## HfSeBr2 (R3m)
PBEsol results
remark: doubtful: it relaxed to a cell whose proportions differ from the given one's by over 8%
hole mass (harmonic mean over directions): 1.475 m_e
shear modulus (Hill average): 8.60 GPa
Young's modulus (Hill average): 22.49 GPa
elastic constant C11: 54.28 GPa
elastic constant C12: 39.00 GPa

## MgCdZn4S6 (P3m1)
HLE17 results
hole mass (harmonic mean over directions): 0.831 m_e

## COS (R3m), +2% biaxial strain in the (10-10) plane
r²SCAN+rVV10 results
remark: doubtful
hole mass (harmonic mean over directions): 3.421 m_e

## Sr4Ti3O10 (I4/mmm), pressure: 12 GPa
r2SCAN results
hole mass (harmonic mean over directions): 1.425 m_e

## Sc2GeO5 (C2/c), ε_[010] = -1%, uniaxial
AM05 results
remark: doubtful
hole mass (harmonic mean over directions): 2.827 m_e

## BaIn2O4 (R-3m), applied [1-100]–[11-20] shear of +3.6%
r²SCAN+D3(BJ) results
remark: doubtful
hole mass (harmonic mean over directions): 2.665 m_e

## CuS2O7 (P-1), pressure: 3 GPa
r2SCAN results
remark: doubtful
hole mass (harmonic mean over directions): 4.729 m_e

## WOBr2I2 (P1)
MS-B86bl results
remark: doubtful
hole mass (harmonic mean over directions): 0.547 m_e

## Y3Ta2N5O2 (I4/mmm), pressure: 10 GPa
rMS-RPBEl results
hole mass (harmonic mean over directions): 0.191 m_e

## Sr3WO6 (C2/m), biaxially strained by +1% in the (010) plane
MS2 results
hole mass (harmonic mean over directions): 2.537 m_e

## Y2O2Te (I4/mmm)
vdW-DF-cx results
hole mass (harmonic mean over directions): 0.417 m_e

## PbMgYTaO6 (F-43m)
r2SCAN results
remark: doubtful
hole mass (harmonic mean over directions): 1.338 m_e

## post-aragonite CaCO3 (Pmmn)
PBEsol results
remark: doubtful
hole mass (harmonic mean over directions): 1.345 m_e

## Mg4SnSiO8 (P3m1), -1% uniaxial strain along [1-100]
LDA results
hole mass (harmonic mean over directions): 3.353 m_e

## Hf2GeSiO8 (P-4m2), biaxially strained by +1% in the (001) plane
mBJ results
hole mass (harmonic mean over directions): 3.106 m_e

## Be6CdHgSe8 (F-43m)
LDA results
hole mass (harmonic mean over directions): 0.374 m_e